3C-silicon carbide [F-43m], rhodium-for-silicon substitution, 3C polytype, charge 0, spin 1/2, about C3v symmetry, nucleus: C with 4 Si at 1.89 Å, 5.68 Å from the atom with the most spin by r²SCAN on HSE06 geometries (remark: in a test radical the isotropic part was over 25% off the all-electron value) -> isotropic ¹³C hyperfine coupling constant 9.05 MHz, axial component b of the carbon-13 hyperfine tensor (A∥ = a + 2b) 0.07 MHz
diamond (carbon), substitutional scandium, charge 0, spin 1/2, about Cs symmetry, nucleus: C with 4 C at 1.52 to 1.54 Å, 3.63 Å from the atom with the most spin, mean of 2 alike by PBEsol on HSE06 geometries -> isotropic ¹³C hyperfine coupling constant 7.03 MHz, axial component b of the carbon-13 hyperfine tensor (A∥ = a + 2b) 1.14 MHz, net unpaired spin inside the atomic Voronoi polyhedron 0.008 electrons